[r²SCAN (VASP)] boron phosphide in F-43m, #216, Li in an interstitial site at the coherent twin boundary with (111) twin plane, rotation-type twin boundary, +1 charge state, with respect to its preferred bulk site on the energetically favored side of the polar interface (remark: not checked against measurements; uncertain by about 0.005 eV from the potential step across the fault): site energy (0.1 Å from the fault's middle towards the anion face, beside 3 B and 3 P) = -0.001 eV, site energy (2.3 Å from the fault's middle towards the anion face, beside 4 P) = 0.855 eV, site energy (2.3 Å from the fault's middle towards the cation face, beside 4 B) = 0.042 eV, site energy (3.0 Å from the fault's middle towards the anion face, beside 4 B) = 0.005 eV, site energy (3.0 Å from the fault's middle towards the cation face, beside 4 P and 6 B) = 0.889 eV, site energy (4.9 Å from the fault's middle towards the cation face, beside 4 B) = 0.046 eV
[r²SCAN (VASP)] silicon carbide in F-43m, #216, Se_Si at the (111) intrinsic stacking fault, charge state 0, relative to its bulk site (remark: not checked against measurements; the charge may not stay on the guest; a lower structure may be missing): site energy (0.3 Å from the fault's middle towards the cation face, in hexagonal stacking) = -0.056 eV, site energy (2.2 Å from the fault's middle towards the anion face, in hexagonal stacking) = 0.226 eV, site energy (2.8 Å from the fault's middle towards the cation face, in cubic stacking) = 0.066 eV, site energy (4.7 Å from the fault's middle towards the anion face, in cubic stacking) = 0.110 eV, site energy (12.3 Å from the fault's middle towards the anion face, in cubic stacking) = 0.009 eV